In2TeSe4 in #87; r²SCAN+rVV10; Te 5p-band center vs. VBM (occupied states): -2.08 eV; Se 4p orbital occupancy per atom: 4.4; Se 4p-band center vs. VBM (occupied states): -2.35 eV
Cu2Al2TeSe3 in C2; r²SCAN; Te 5p-band center vs. VBM (occupied states): -3.12 eV; Se 4p orbital occupancy per atom: 4.7; Se 4p-band center vs. VBM (occupied states): -3.90 eV
Tl5Te2I in #140; r²SCAN+rVV10; Te 5p-band center vs. VBM (occupied states): -2.06 eV; I 5p orbital occupancy per atom: 5.2; I 5p-band center vs. VBM (occupied states): -2.86 eV
RbCrP2Se4S3 in #5; r²SCAN+rVV10; Se 4p-band center vs. VBM (occupied states): -2.21 eV; S 3p orbital occupancy per atom: 4.5; S 3p-band center vs. VBM (occupied states): -3.01 eV
AuPaI6 in #2; r²SCAN+rVV10; I 5p-band center vs. VBM (occupied states): -1.84 eV
Cs2GeI2Br2 in #139; r²SCAN+rVV10; I 5p-band center vs. VBM (occupied states): -1.70 eV; Br 4p orbital occupancy per atom: 5.5; Br 4p-band center vs. VBM (occupied states): -2.87 eV
Ba3In2Te6 in C2/c; r²SCAN+rVV10; Te 5s-band center vs. VBM (occupied states): -10.12 eV; Te 5p orbital occupancy per atom: 4.9; Te 5p-band center vs. VBM (occupied states): -1.53 eV
TlNiInCl6 in P312; r²SCAN+U+rVV10; In 5s-band center vs. VBM (occupied states): -6.70 eV; In 5p orbital occupancy per atom: 1.4; Cl 3p orbital occupancy per atom: 5.5; Cl 3p-band center vs. VBM (occupied states): -2.11 eV